Computed values

rev-vdW-DF2 run on trigonal ZrMoWO8 (P3m1, no. 156) (remark: doubtful: the cell and its end members may not have kept one structure) finished: energy of mixing from ZrMo2O8 and ZrW2O8 in the P-3m1 structure = 0.264 meV/atom
MACE-MPA-0 (machine-learned potential) run on hexagonal Ti2Cu3Al (P63/mmc, no. 194), (10-10) face, d_slab = 12.8 Å finished: surface energy = 1.71 J/m2
DFT-LDA run on orthorhombic ZrCoGa2 (Cmcm, no. 63), (001) face, d_slab = 9.5 Å finished: theoretical band gap = 0.00 eV
N12-SX run on Cs2MnBr6, (111)-oriented film, film thickness ~12 Å, plane indexed on the ordered lattice, Tl replacing the outermost Cs atoms finished: largest spin moment on one atom = 2.880 μB